We ran scalar-relativistic Hartree-Fock on a two-atom system of uncharged Ta and W in free space (lowest state identified, spin-unrestricted SCF) (remark: unlike r2SCAN's) and found that its net unpaired electron count at an internuclear distance of 0.45 Å is 3 and its net unpaired electron count at an internuclear distance of 0.5 Å is 3. When a two-atom system of uncharged P and Ni in free space (lowest state identified, spin-unrestricted SCF) is calculated with scalar-relativistic r²SCAN (remark: spin-contaminated, so the true ground state's may differ), the net unpaired electron count at an internuclear distance of 0.35 Å is 1. When a two-atom system of uncharged Zr and Sb in free space (lowest state identified, spin-unrestricted SCF) is calculated with scalar-relativistic r²SCAN (remark: spin-contaminated, so the true ground state's may differ), the net unpaired electron count at an internuclear distance of 1.2 Å is 1. We ran scalar-relativistic LDA on an isolated pair of neutral Si and Cr atoms (lowest electronic state found, spin-unrestricted) (remark: unlike r2SCAN's) and found that its net unpaired electron count at an internuclear distance of 1.1 Å is 2 and its net unpaired electron count at an internuclear distance of 1.2 Å is 2. When a two-atom system of uncharged P and Cs in free space (lowest state identified, spin-unrestricted SCF) is calculated with scalar-relativistic LDA (remark: unlike r2SCAN's), the net unpaired electron count at an internuclear distance of 0.25 Å is 2, the net unpaired electron count at an internuclear distance of 1 Å is 0.00 and the net unpaired electron count at an internuclear distance of 2.4 Å is 0.00. When a two-atom system of uncharged C and As in free space (lowest state identified, spin-unrestricted SCF) is calculated with scalar-relativistic r²SCAN, the net unpaired electron count at an internuclear distance of 1.5 Å is 1. When a two-atom system of uncharged Pd and In in free space (lowest state identified, spin-unrestricted SCF) is calculated with scalar-relativistic r²SCAN, the net unpaired electron count at an internuclear distance of 0.35 Å is 5, the net unpaired electron count at an internuclear distance of 0.4 Å is 3, the net unpaired electron count at an internuclear distance of 0.45 Å is 3, the net unpaired electron count at an internuclear distance of 0.5 Å is 7, the net unpaired electron count at an internuclear distance of 0.6 Å is 1 and the net unpaired electron count at an internuclear distance of 0.7 Å is 1. We ran scalar-relativistic r²SCAN on an isolated pair of neutral Li and Te atoms (lowest electronic state found, spin-unrestricted) and found that its net unpaired electron count at an internuclear distance of 0.1 Å is 1, its net unpaired electron count at an internuclear distance of 0.125 Å is 1, its net unpaired electron count at an internuclear distance of 0.15 Å is 1, its net unpaired electron count at an internuclear distance of 0.2 Å is 1, its net unpaired electron count at an internuclear distance of 0.25 Å is 1 and its net unpaired electron count at an internuclear distance of 0.3 Å is 1. We ran scalar-relativistic LDA on a two-atom system of uncharged Sb and Hg in free space (lowest state identified, spin-unrestricted SCF) (remark: unlike r2SCAN's) and found that its net unpaired electron count at an internuclear distance of 2.4 Å is 1. We ran scalar-relativistic Hartree-Fock on an isolated pair of neutral V and Cd atoms (lowest electronic state found, spin-unrestricted) (remark: unlike r2SCAN's) and found that its net unpaired electron count at an internuclear distance of 0.25 Å is 3, its net unpaired electron count at an internuclear distance of 0.6 Å is 3 and its net unpaired electron count at an internuclear distance of 1.2 Å is 5. We ran scalar-relativistic PBE0 on an isolated pair of neutral Ni and Hf atoms (lowest electronic state found, spin-unrestricted) (remark: unlike r2SCAN's) and found that its net unpaired electron count at an internuclear distance of 2 Å is 2. When a two-atom system of uncharged V and Zn in free space (lowest state identified, spin-unrestricted SCF) is calculated with scalar-relativistic r²SCAN, the net unpaired electron count at an internuclear distance of 0.25 Å is 3, the net unpaired electron count at an internuclear distance of 0.3 Å is 3, the net unpaired electron count at an internuclear distance of 0.35 Å is 3, the net unpaired electron count at an internuclear distance of 0.4 Å is 3, the net unpaired electron count at an internuclear distance of 0.45 Å is 1 and the net unpaired electron count at an internuclear distance of 0.5 Å is 3. When an isolated pair of neutral Ru and In atoms (lowest electronic state found, spin-unrestricted) is calculated with scalar-relativistic CCSD(T) (remark: unlike r2SCAN's), the net unpaired electron count at an internuclear distance of 1.8 Å is 1. We ran scalar-relativistic r²SCAN on an isolated pair of neutral Si and W atoms (lowest electronic state found, spin-unrestricted) and found that its net unpaired electron count at an internuclear distance of 0.25 Å is 0.00, its net unpaired electron count at an internuclear distance of 0.3 Å is 0.00, its net unpaired electron count at an internuclear distance of 0.35 Å is 0.00, its net unpaired electron count at an internuclear distance of 0.4 Å is 0.00, its net unpaired electron count at an internuclear distance of 0.5 Å is 0.00 and its net unpaired electron count at an internuclear distance of 0.6 Å is 0.00. When an isolated pair of neutral Mn and Ge atoms (lowest electronic state found, spin-unrestricted) is calculated with scalar-relativistic r²SCAN, the net unpaired electron count at an internuclear distance of 0.6 Å is 1, the net unpaired electron count at an internuclear distance of 0.7 Å is 1, the net unpaired electron count at an internuclear distance of 0.8 Å is 1, the net unpaired electron count at an internuclear distance of 0.9 Å is 1, the net unpaired electron count at an internuclear distance of 1 Å is 1 and the net unpaired electron count at an internuclear distance of 1.1 Å is 1. We ran scalar-relativistic r²SCAN on a two-atom system of uncharged Mg and Fe in free space (lowest state identified, spin-unrestricted SCF) and found that its net unpaired electron count at an internuclear distance of 1.6 Å is 4, its net unpaired electron count at an internuclear distance of 1.8 Å is 4, its net unpaired electron count at an internuclear distance of 2 Å is 4 and its net unpaired electron count at an internuclear distance of 2.2 Å is 4. We ran scalar-relativistic CCSD(T) on a two-atom system of uncharged B and Nb in free space (lowest state identified, spin-unrestricted SCF) (remark: unlike r2SCAN's) and found that its net unpaired electron count at an internuclear distance of 1.5 Å is 0.00 and its net unpaired electron count at an internuclear distance of 1.6 Å is 0.00. When an isolated pair of neutral Cl and Pb atoms (lowest electronic state found, spin-unrestricted) is calculated with scalar-relativistic r²SCAN, the net unpaired electron count at an internuclear distance of 2.2 Å is 1. We ran scalar-relativistic LDA on a two-atom system of uncharged Ca and Xe in free space (lowest state identified, spin-unrestricted SCF) (remark: unlike r2SCAN's) and found that its net unpaired electron count at an internuclear distance of 1.2 Å is 2 and its net unpaired electron count at an internuclear distance of 1.3 Å is 2. When a two-atom system of uncharged Fe and As in free space (lowest state identified, spin-unrestricted SCF) is calculated with scalar-relativistic ωB97M-V (remark: unlike r2SCAN's), the net unpaired electron count at an internuclear distance of 1.8 Å is 1 and the net unpaired electron count at an internuclear distance of 2 Å is 1. When a two-atom system of uncharged As and Y in free space (lowest state identified, spin-unrestricted SCF) is calculated with scalar-relativistic MP2 (remark: less sure, as one determinant describes the pair poorly; unlike r2SCAN's), the net unpaired electron count at an internuclear distance of 1.4 Å is 0.00. When an isolated pair of neutral Rh and Hg atoms (lowest electronic state found, spin-unrestricted) is calculated with scalar-relativistic r²SCAN, the net unpaired electron count at an internuclear distance of 1 Å is 1, the net unpaired electron count at an internuclear distance of 1.1 Å is 5, the net unpaired electron count at an internuclear distance of 1.4 Å is 1, the net unpaired electron count at an internuclear distance of 1.5 Å is 1, the net unpaired electron count at an internuclear distance of 1.6 Å is 1 and the net unpaired electron count at an internuclear distance of 1.8 Å is 1. We ran scalar-relativistic CCSD(T) on a two-atom system of uncharged B and Ir in free space (lowest state identified, spin-unrestricted SCF) (remark: unlike r2SCAN's) and found that its net unpaired electron count at an internuclear distance of 1.5 Å is 0.00. We ran scalar-relativistic ωB97M-V on a two-atom system of uncharged Pd and La in free space (lowest state identified, spin-unrestricted SCF) (remark: unlike r2SCAN's) and found that its net unpaired electron count at an internuclear distance of 0.45 Å is 1 and its net unpaired electron count at an internuclear distance of 0.7 Å is 5. When a two-atom system of uncharged Ge and Ir in free space (lowest state identified, spin-unrestricted SCF) is calculated with scalar-relativistic LDA (remark: unlike r2SCAN's), the net unpaired electron count at an internuclear distance of 0.35 Å is 1. When a two-atom system of uncharged B and Cs in free space (lowest state identified, spin-unrestricted SCF) is calculated with scalar-relativistic CCSD(T) (remark: unlike r2SCAN's), the net unpaired electron count at an internuclear distance of 0.6 Å is 0.00. When a two-atom system of uncharged Al and W in free space (lowest state identified, spin-unrestricted SCF) is calculated with scalar-relativistic r²SCAN, the net unpaired electron count at an internuclear distance of 0.25 Å is 1, the net unpaired electron count at an internuclear distance of 0.3 Å is 1, the net unpaired electron count at an internuclear distance of 0.35 Å is 1, the net unpaired electron count at an internuclear distance of 0.4 Å is 1, the net unpaired electron count at an internuclear distance of 0.45 Å is 1 and the net unpaired electron count at an internuclear distance of 0.6 Å is 1. We ran scalar-relativistic r²SCAN on an isolated pair of neutral Li and V atoms (lowest electronic state found, spin-unrestricted) and found that its net unpaired electron count at an internuclear distance of 0.07 Å is 4, its net unpaired electron count at an internuclear distance of 0.1 Å is 4, its net unpaired electron count at an internuclear distance of 0.125 Å is 2, its net unpaired electron count at an internuclear distance of 0.15 Å is 2, its net unpaired electron count at an internuclear distance of 0.2 Å is 2 and its net unpaired electron count at an internuclear distance of 0.25 Å is 2. When a two-atom system of uncharged N and V in free space (lowest state identified, spin-unrestricted SCF) is calculated with scalar-relativistic Hartree-Fock (remark: unlike r2SCAN's), the net unpaired electron count at an internuclear distance of 0.4 Å is 2 and the net unpaired electron count at an internuclear distance of 0.6 Å is 4. When an isolated pair of neutral V and Pb atoms (lowest electronic state found, spin-unrestricted) is calculated with scalar-relativistic r²SCAN (remark: spin-contaminated, so the true ground state's may differ), the net unpaired electron count at an internuclear distance of 2 Å is 3 and the net unpaired electron count at an internuclear distance of 2.2 Å is 3. We ran scalar-relativistic r²SCAN on a two-atom system of uncharged Na and Te in free space (lowest state identified, spin-unrestricted SCF) and found that its net unpaired electron count at an internuclear distance of 2.2 Å is 1 and its net unpaired electron count at an internuclear distance of 2.4 Å is 1. When a two-atom system of uncharged Cl and Ta in free space (lowest state identified, spin-unrestricted SCF) is calculated with scalar-relativistic Hartree-Fock (remark: unlike r2SCAN's), the net unpaired electron count at an internuclear distance of 1.2 Å is 2, the net unpaired electron count at an internuclear distance of 1.3 Å is 2, the net unpaired electron count at an internuclear distance of 1.4 Å is 2, the net unpaired electron count at an internuclear distance of 1.5 Å is 2, the net unpaired electron count at an internuclear distance of 1.6 Å is 2 and the net unpaired electron count at an internuclear distance of 1.8 Å is 2.